DFT results

Q: What does HSE06 hybrid DFT give for rhombohedral AgO3Pr (space group R-3c, rhombohedral)?
A: The calculated bandgap energy is 0.00 eV.

Task: estimate the r²SCAN+rVV10 result for orthorhombic ordered W0.75Mo0.25S2 (space group Imm2, orthorhombic).
Answer: average volume per atom 18.1 Å³/atom

Q: What does PET-OMat-S (machine-learned potential) give for orthorhombic CoNi4PdPt2Si4 (space group Amm2, orthorhombic) (-0.5% biaxial strain in the (001) plane)?
A: The strain energy is 0.570 meV/atom and the mean biaxial stress (tension positive) is -1.469 GPa.

Q: What does r2SCAN meta-GGA give for rhombohedral KLiNb2S6 (space group R3, rhombohedral) (+2% biaxial strain in the (10-10) plane)?
A: The c-axis lattice parameter is 23.70 Å, the density is 2.632 g cm⁻³, the mean nearest-neighbour (NN) spacing is 2.450 Å, the shortest K nearest-neighbour distance is 3.289 Å, the longest center-to-vertex distance in the K coordination polyhedron is 3.326 Å and the lattice strain Δd/d_0 of the (10-10) planes is -0.759 %.

Q: What does DFT (PBEsol) give for Ba3Ga4Ge2 (space group C2/m)?
A: The ΔE_f is -0.55 eV per atom.

Task: estimate the r2SCAN meta-GGA result for tetragonal K2Se4SnZn (space group I-42m, tetragonal).
Answer: B_0 25 GPa

Task: estimate the DFT (PBEsol) result for tetragonal AgAlMg2Te4 (space group I-42m, tetragonal) (-1.5% biaxial strain in the (100) plane).
Answer: electron band mass 0.14 mₑ

Q: What does DFT (PBEsol) give for K2Ga2O2TeS (space group Pmm2)?
A: The ΔE_f is -1.12 eV per atom.

Q: What does rVV10 give for 1T-PtS2 (+4.5% shear strain between [11-20] and [0001])?
A: The strain energy is 3.338 meV/atom and the shear component of the stress tensor is 1.238 GPa.

Task: estimate the r2SCAN meta-GGA result for LaAuCuGa2 (space group P4/nmm) (+0.5% biaxial strain in the (001) plane) (remark: doubtful).
Answer: strain energy 0.484 meV/atom

Q: What does MS2 give for triclinic AlGaLi2SSe3 (space group P1, triclinic) (remark: doubtful: it includes the strain energy of another functional's geometry)?
A: The ΔE_f is -1.13 eV per atom.

Task: estimate the r2SCAN meta-GGA result for tetragonal AgCdPS4 (space group I-4, tetragonal) (on the lattice of NaCdPS4).
Answer: electron band mass 0.25 mₑ

Task: estimate the PBEsol+SOC result for tetragonal C2IrU2 (space group I4/mmm, tetragonal).
Answer: density of states N(E) averaged over approximately E_F ± 0.2 eV 2.104 states/eV per atom, largest atomic spin magnetic moment 0.446 μB and largest magnitude of the atomic orbital moment μ_L 0.406 μB

Task: estimate the PET-MAD-S 1.6 (machine-learned potential) result for tetragonal Cu2HgSnTe4 (space group I-4, tetragonal).
Answer: ΔE_f -0.19 eV per atom

Q: What does HSE06+D3 give for C6H8FNS2 (space group P41)?
A: The density is 1.626 g cm⁻³, the mean nearest-neighbour (NN) spacing is 1.178 Å, the lattice constant a is 6.848 Å, the c-axis lattice parameter is 15.44 Å and the S-site bond length averaged over the 2 nearest neighbours is 1.802 Å.

Task: estimate the r2SCAN meta-GGA result for monoclinic BaCuF6Sn (space group C2, monoclinic).
Answer: Sn-site bond length averaged over the 6 nearest neighbours 2.416 Å